[GW (G0W0@r2SCAN)] carbon ditelluride (CTe2) (R-3c), at 1 GPa: calculated Eg (direct) = 1.959 eV
[PBEsol] Cs2KHS2O8 (C2/m), on the lattice of Cs2KHSe2O8: electron effective mass m* = 0.50 mₑ
[MACE-MPA-0 (machine-learned potential)] cobalt nickel vanadium sulfide (Co4NiVS8) (R3m), +3% biaxial strain in the (0001) plane: elastic strain energy = 14.73 meV atom⁻¹, mean in-plane stress (negative in compression) = 5.217 GPa
[PBEsol] V-Ta compound V8Ta (I4/mmm): volume = 13.6 Å³/atom